Computed values

AlAuF₅ [P4/n] | HSE06+D3(BJ) (remark: doubtful: a missing or small moment may come from starting with too little spin, or none) | calculated electronic band gap: 0.00 eV
Mg₂O₄Sn [C2/m], uniaxial [100] strain of -0.75% | DFT-r2SCAN | E(ε) − E(0): 0.424 meV atom⁻¹ | uniaxial stress (tension positive): -1.361 GPa
ZrRhAs [P4/nmm] | DFT-r2SCAN | density ρ: 7.457 g/cc | mean NN distance: 2.698 Å | cell parameter a: 4.629 Å | cell parameter along the c axis: 5.592 Å | mean distance between the rhodium site and the 8 closest atoms: 2.704 Å
Al₂Mn [P4/mmm], parallel (FM) spin order | DFT-r2SCAN (remark: doubtful) | average volume per atom: 16.3 Å³ per atom
hemusite (Cu₆MoS₈Sn), +3.6% shear deformation between [110] and [001] | DFT (LDA) | calculated electronic band gap: 0.66 eV
Hf₂S₄Se₂W [Cm] | r²SCAN+D3(BJ) | density of states within about 0.2 eV of the Fermi energy: 0.417 states/eV per atom
Cr₇Ga₃ [C2/m], uniaxial [010] strain of +3% | DFT-PBEsol (remark: doubtful) | average volume per atom: 12.7 Å³ per atom
As₆MoNb₂ [C222] | mBEEF | average volume per atom: 16.4 Å³ per atom
BaPRu₂Si [I4mm] | RPA@r²SCAN | formation energy from the elements: -0.75 eV per atom
Li2HgSiS2Se2 [Fmm2] | DFT-PBEsol | average volume per atom: 22.1 Å³ per atom
NbTa2SiC4 [P3m1] | DFT-r2SCAN | average volume per atom: 13.1 Å³ per atom
S₆Sn₂Ta [C2/m] | HSE06+D3(BJ) | density of states within about 0.2 eV of the Fermi energy: 0.138 states/eV per atom